Calculated properties

HSE06 hybrid DFT run on KTbCu2F8 [I422, No. 97] (remark: 4f levels left out) finished: calculated band gap = 5.58 eV
HSE06 hybrid DFT run on Mg3V4(PO4)6 [P-1, No. 2] finished: calculated band gap = 3.28 eV
r2SCAN meta-GGA run on Sr4ZnIn [P4/mmm, No. 123] finished: calculated band gap = 0.00 eV
HSE06 hybrid DFT run on ZnNi2O4 [Cm] finished: calculated band gap = 1.20 eV